Computed values

| Crystal | Space group | Case | Method | Remark | Result |
|---|---|---|---|---|---|
| clean GaAs(110) | - | Si atom (in Cl2HSi; bonded to H and 2 Cl, and to As of the surface) of reacted SiHCl3 (split into Cl2HSi (on As) and Cl (on Ga)), adsorbate coverage of 0.74 per nm² | r2SCAN ΔSCF on r2SCAN+rVV10 geometries | not checked against measurements; other products may be lower | Si 2p3/2 core-level binding energy shift ΔE_B referenced to Si coordinated by H and 3 Cl in the free SiHCl3 molecule -2.50 eV; initial-state contribution to the Si 2p3/2 core-level shift relative to Si bonded to H and 3 Cl in gaseous SiHCl3 -0.21 eV; final-state component of the Si 2p3/2 core-level shift (CLS) vs. Si bonded to H and 3 Cl in gas-phase SiHCl3 -2.29 eV |
| reaction Cu(dmap)2* → Cu(dmap)* + dmap* on Al-terminated θ-CuAl2(001) precovered with 2.7 CH3CH(CH2)CH3 per nm² | - | 1.83 nm² cell, dmap: 1-dimethylamino-2-propoxide | r2SCAN+rVV10//rev-vdW-DF2 | the same calculation in rev-vdW-DF2 missed its lab check on clean surfaces' barriers; the surface itself rearranges; the layer rearranges into a higher form than its reference, and a lower one may exist; the search may have missed a lower arrangement of the layer; any barrier to entering the layer is left out | E_a,app (from the gas-phase reactant) -4.60 eV |
| perovskite cell of 8 SrHfO3 units with 1 of its hafnium atoms replaced by carbon | - | P1 space group, no applied stress | r2SCAN+rVV10 | not checked against measurements | largest deviation of O from its ideal lattice site 0.73 Å |
| non-crystalline In–Ga–Zn oxide with [In]:[Ga]:[Zn] = 1:4:1 | - | O atom (bonded to 1 In, 2 Ga and 1 Zn; to 2 Ga and 1 Zn without the defect; 3.16 Å from the defect) at an O vacancy with one H 3.1 Å away (charge -1; as H on metal; the missing O was bonded to 3 Ga; the metals nearest to the vacant site are Ga at 1.6 Å, Ga at 2.3 Å, Ga at 2.6 Å, Ga at 3.0 Å and Zn at 3.2 Å) | LAK on r2SCAN geometries | such values missed their lab check; a learned potential made the glass; it may ionize in a larger cell; metals trap two of the electrons, and in HSE06 such forms are almost never as stable as charge +1; includes a lasting rearrangement of the glass | ¹⁷O NMR quadrupolar coupling parameter C_Q -4.01 MHz |
| α-cristobalite SiO2(101) with 4.9 single silanols per nm² | - | band of the O-H stretch of weakly hydrogen-bonded OH bonded to Si (2 modes per cell) at the reacting site after the step O-SiMe3* + HfCl4 → O-HfCl3* + SiMe3Cl (earlier: SiMe3(NMe2) binds at O-H and loses NMe2 as HNMe2), 1.6 nm² cell | DFT-PBEsol | such values missed their lab check in r2SCAN+rVV10; the product may have lower forms | intensity-weighted band center in the harmonic approximation 3601 cm⁻¹ |
| a-InGaO (In:Ga = 3:1) | - | O atom (bonded to 4 In; 2.76 Å from the defect) at an O vacancy (charge +2; the missing O was bonded to 2 In and 2 Ga; nearest metals Ga at 2.0 Å, Ga at 2.1 Å, In at 2.6 Å, In at 2.7 Å and In at 3.6 Å) | LAK on r2SCAN geometries | such values missed their lab check; a learned potential made the glass | ¹⁷O NMR quadrupolar coupling parameter C_Q 1.86 MHz |
| HfSiO4 | #141 | phosphorus-lanthanum pair (P_{Si}–La_{Hf}), charge 0, C2v symmetry, atom: the defect's P, with 4 O as neighbours | DFT (r2SCAN) | - | largest eigenvalue of the on-site force-constant matrix (all other atoms held fixed) 73.8 eV/Å²; on-site force constant along the intermediate principal axis (all other atoms fixed) 64.1 eV/Å²; smallest eigenvalue of the on-site force-constant matrix with all other atoms held fixed 56.0 eV/Å² |
| Si2N2O | #36 | oxygen-boron pair (O_{N}–B_{Si}), charge -1, spin 1/2, about C1 symmetry, nucleus: N with 1 B at 1.54 Å and 2 Si at 1.70 to 1.71 Å, 1.54 Å from the atom with the most spin | hybrid DFT (HSE06) | this charge is never the stable one | ¹⁴N A-tensor eigenvalue of smallest magnitude 10.6 MHz; ¹⁴N principal hyperfine coupling constant (middle by magnitude) 10.8 MHz; largest-magnitude principal value of the ¹⁴N hyperfine tensor 18.2 MHz; core-polarization contribution to the ¹⁴N isotropic hyperfine coupling constant -1.81 MHz |
| α-Al2O3 | R-3c | C on O's site next to Ge on Al's site, charge +1, C1 symmetry, atom: the defect's C, with 1 Ge and 3 Al as neighbours | DFT (r2SCAN) | - | largest eigenvalue of the on-site force-constant matrix (all other atoms held fixed) 33.3 eV/Å²; on-site force constant along the intermediate principal axis (all other atoms fixed) 14.7 eV/Å²; smallest eigenvalue of the on-site force-constant matrix with all other atoms held fixed 7.57 eV/Å² |
| aqueous cleavage of the Si-C bond of SiF3-CH=CH2 (a cluster model of a low-k film, as made or after a plasma) by F⁻ | - | explicit solvation by 3 further H2O, 1 mol dm⁻³ etchant, by an associative mechanism | PBE0-D3(BJ)/SMD//B3LYP-D4 | this method missed its lab check | ΔG of the reactant complex vs. separated reactants (25 °C) 33.3 kJ mol⁻¹; ΔG(INT1, adduct) at 25 °C relative to separated reactants -7.2 kJ mol⁻¹; ΔG(separated reactants → transition state 2) for forming the Si–O bond at 25 °C 18.4 kJ mol⁻¹; free energy of intermediate 2 (an adduct) with respect to the isolated reactants at 25 °C 15.4 kJ mol⁻¹; TS3 ΔG relative to infinitely separated reactants, Si-C cleavage and H transfer, 25 °C 98.9 kJ mol⁻¹; G_rel of the product complex (25 °C, reference: infinitely separated reactants) -100.0 kJ mol⁻¹ |
| gas-phase dissociative ionization e⁻ + Al(CH2tBu)Cl2 → AlCl2⁺ + CH2tBu + 2 e⁻ | - | - | CCSD(T)//ωB97X-D3(BJ) | not checked against measurements | reaction threshold energy from thermochemistry at 0 K 11.28 eV |
| InN (space group P6_3mc) doped with 8.9×10²⁰ cm⁻³ of Se replacing 2.78% of the N atoms | - | periodic dopants in charge state q = 0, undoped lattice parameters from r2SCAN, w/o SOC | HSE06 on r2SCAN geometries | not checked against measurements | Fermi energy measured from the bottom of the conduction band 1.577 eV |
| a-InZnO (In:Zn = 1:1) | - | O atom (of a hydroxyl; neighbours Zn at 2.18 Å (which has 5 O), In at 2.24 Å (5 O), In at 2.25 Å (5 O); H at 0.986 Å; 0.99 Å from the defect) at interstitial H (charge +1; as a hydroxyl; nearest metals Zn at 2.3 Å, Zn at 2.3 Å, Zn at 2.6 Å, In at 2.6 Å and In at 2.8 Å) | DFT (r2SCAN) | such values missed their lab check; a learned potential made the glass | ¹⁷O NMR quadrupolar coupling parameter C_Q -4.45 MHz; electric field gradient asymmetry parameter 0.66 |
| P on Si's site with added H near the interface of HfO2/SiO2 on Si(001) | - | 3.1 Å deep in Si, interface 1, top SiO2/Si(001) interface | HISS | one site in one model; not checked against measurements | energy gain on capture of a free H atom (positive if bound) without change of the charge state +1 0.81 eV |
| anatase TiO2 | I41/amd | Ni on Ti's site, charge +2, spin 1, about C2 symmetry, nucleus: O with 3 Ti at 1.91 to 2.00 Å, 2.72 Å from the atom with the most spin, mean of 2 alike | hybrid DFT (HSE06) | a lower, rearranged state exists | p-orbital spin population in the atom's PAW sphere 0.030 electrons |
| GaN | - | beryllium-aluminum pair (Be_{i}–Al_{Ga}), charge +2, Cs symmetry, local vibrational mode: the 9th highest of 10 found about its light atoms, in a phonon gap | DFT (r2SCAN) | further local modes may be missing | fraction of the mode's kinetic energy localized on the defect's Al atom 0.14; mode KE fraction on one nearby Ga 0.07; fraction of the mode's kinetic energy localized on the defect's Be atom 0.05; mode KE fraction on one Ga (2.57 Å from defect Be) 0.04; normalized kinetic energy distribution (KED) weight in the mode for a neighboring N atom 1.67 Å away from the defect's Be 0.04; higher of the kinetic energy distribution (KED) fractions for the 2 gallium atoms 2.26 Å from the defect's beryllium 0.04 |
| rutile-phase TiO2 doped substitutionally with 1 Nd in place of Ti and interstitially with 1 H per 16 formula units | - | lowest-energy configuration found, zero stress, space group P1 | r2SCAN+rVV10 | not checked against measurements; the rutile cell is partly reconstructed; the rutile cell can't hold a distortion that may lower it; 4f levels left out | O contribution to the valence band maximum 0.98; CBM Ti fraction 0.94; CBM O fraction 0.05 |
| ionization equilibrium [Pt(C3H3O4)(H2O)3]⁺ ⇌ H⁺ + [Pt(C3H2O4)(H2O)2] + H2O in aqueous media | - | ligand, in any protonation state: malonate | ωB97M-V/SMD//B3LYP-D4 with 12 explicit outer waters | this method missed its lab check; the method's mean absolute error on like measurements is 1.6 log units | acid dissociation constant (pKa) at 25 °C -1.6; Δ_rG° at 25 °C -9.0 kJ mol⁻¹ |
| Al3V | #139 | mode I cleavage on (101), D0_22 structure, stepped cleavage in a 4.89 × 7.21 Å cell, γ = 74° | r2SCAN+rVV10 on r2SCAN geometries | not checked against measurements; r2SCAN probably overstates the clean faces' magnetism | relaxed work of separation W_sep for the lowest-energy structure found with r2SCAN (both surfaces combined) 4.16 J/m2 |
| Nb4N3 | #139 | vacancy-assisted lanthanum migration, on the Nb sublattice, in a pair with one Nb vacancy | RPBE on r2SCAN geometries | the same calculation in r2SCAN missed its lab check | E_a for diffusion at constant c_v 3.00 eV |
| Rh(c-CCHCHCHCH)(C2H4)2 adsorbate on the (100) facet of Rh | - | - | rev-vdW-DF2 | an adsorbate's ring lies on the surface, and has nearly left its metal | shortest bond between an Rh atom of the adsorbate and an Rh atom of the surface 2.64 Å; minimum adsorbate–surface C–Rh distance 2.02 Å; minimum adsorbate–surface H–Rh distance 1.92 Å; longest Rh-C bond length in the adsorbate 2.18 Å; maximum C–C bond distance in the adsorbate 1.49 Å; internal C-H bond length of the adsorbate 1.16 Å |
| polar orthorhombic (Pca21) ZrO2 with In on 6.25% of the cation sites and compensating vacancies on 1.56% of the O sites | - | clamped to the polar phase's (001) plane at +2% biaxial strain, in its own lowest orientation, one quasi-random Zr30In2O63 cell | r2SCAN+rVV10 | - | mean net Bader charge of In 1.99 e; mean net Bader charge of Zr 2.69 e; mean net Bader charge of O -1.34 e |
| cubic Sc2O3 | #206 | vacancy-aluminum pair (Vac_{Sc}–Al_{Sc}), ground-state configuration in each charge state | DD-r2SCAN | the pair may not be bound; not checked against measurements | Ω_rel for q = -3 with E_F at the valence-band maximum 2.0 Å^3; defect relaxation volume in charge state -3 at E_F = E_CBM -1.9 Å^3; lower bound over defect orientations of the formation energy change per unit tensile biaxial strain in the (001) plane, charge -3, Fermi level at VBM -37 meV/%; upper bound over defect orientations of the formation energy change per unit tensile biaxial strain in the (001) plane, charge -3, Fermi level at VBM -21 meV/%; strain derivative of the defect formation energy for uniaxial stress along [110] (tensile strain positive), charge state -3, E_F at the VBM, minimum over defect orientations -66 meV/%; upper limit over orientations of the formation energy vs. tensile strain slope, uniaxial stress along [110], charge -3, Fermi energy at the valence band edge 38 meV/% |
| C replacing Si near the SiO2/4H-SiC interfaces on both polar faces (model 3) | - | depth 5.1 Å in a-SiO2 from interface 1 with the Si face (0001) of 4H-SiC, site with 4 O neighbours | hybrid DFT (HSE06) | one site in one model; this method missed its lab check | isotropic C-13 hyperfine coupling of the atom with the largest spin density, charge state -1 407.5 MHz |
| amorphous In-Ga-Zn oxide (In:Ga:Zn = 2:1:3) | - | In atom (bonded to 6 O; 3.15 Å from the defect) (the higher in coupling of 2 such) at interstitial H (charge -1; as a hydroxyl; nearest metals Zn at 2.5 Å, In at 2.7 Å, Zn at 2.7 Å, Zn at 2.8 Å and In at 3.1 Å) | LAK on r2SCAN geometries | such values missed their lab check, which had only other elements; a learned potential made the glass; metals trap two of the electrons, and in HSE06 such forms are almost never as stable as charge +1; includes a lasting rearrangement of the glass | ¹¹⁵In NQCC (C_Q) 149 MHz |
| S-substituted GaP (F-43m, P-site dopant fraction 6.25%, dopant concentration 1.5×10²¹ cm⁻³) | - | periodic dopants in charge state q = 0, undoped lattice parameters from r2SCAN, w/o SOC | DFT (r2SCAN) | not checked against measurements; the sampled k-points may miss some valleys | E_F relative to the CB edge (undoped host, equal number of excess electrons, jellium countercharge) 0.313 eV |
| a free-standing (001) film of 6 cation layers cut from antipolar orthorhombic (Pbca) Hf0.5Zr0.5O2 | - | indexed on a 10.0 × 5.2 × 5.1 Å cell, Hf and Zr in alternate planes, bare, doped with 1 La for Hf and 1 interstitial H per 53 Å² cell, dopants in the outermost cation layer | LDA on r2SCAN+rVV10 geometries | not checked against measurements; includes a lasting rearrangement of the host | energy of solution of hexagonal La2O3 with uptake of H2O and formation of monoclinic HfO2 -2.489 eV per La; dopant-induced shift in the vacuum-level step ΔE_vac (dopant side minus far side) -0.45 eV |
| the reaction MoO2I* → MoOI* + O* on Si-terminated Mo5Si3(110) | - | - | r2SCAN+rVV10//rev-vdW-DF2 | this method puts whole depositions too far uphill | energy of reaction with all species adsorbed separately -0.48 eV |
| C | #227 | substitutional tungsten atom (W_{C}), charge -1, spin 1/2, about D2d symmetry, nucleus: W with 12 C at 1.86 to 2.60 Å, part of the defect and with the most spin | hybrid DFT (HSE06) | transition-metal guests' couplings missed their lab check; the orbital term is left out, and may be large; the isotropic part lacks core polarization; in a test radical the isotropic part was over 25% off the all-electron value | ¹⁸³W anisotropic HFCC (A∥ − A_iso)/2 22.2 MHz |
| pristine (110) surface of rutile SnO2 | - | ordered monolayer of the alcohol C8H18O (R-OH → RO* + H*, R = octyl, H* on a surface anion) | rev-vdW-DF2 | not checked against measurements; sensitive to the slab's thickness; a small difference, which magnifies errors; at one density or more, protons moved, so the layer isn't quite the equation's product | differential reaction energy per molecule from 3.11 to 4.66 molecules/nm² (negative = favorable) -1.1 eV |
| T-phase (P42/nmc) HfO2 (001) film with 6 layers of metal ions and vacuum on both sides | - | NH3 adsorbed on both surfaces at 1 per 25 Å² each, indexed to lattice parameters 3.6, 3.6 and 5.2 Å | r2SCAN+rVV10 | not checked against measurements; the film left that phase as it relaxed, and what it became depends on the search | average metal–oxygen bond distance for surface O bonded to 4 cations 2.21 Å; avg. Bader charge of surface O (CN = 4) -1.35 e |
| a Ge vacancy near the interface of GeO2 on Ge(001) | - | 0.1 Å into the amorphous GeO2 from interface 2, at a site bonded to 1 Ge + 3 O, Fermi level at the VBM of Ge, against Ge | hybrid DFT (HSE06) | one site in one model; includes a wider rearrangement of the stack; the carrier is trapped on other atoms nearby; not converged with the cell's size; not checked against measurements | formation energy of the defect with charge q = +1 1.23 eV |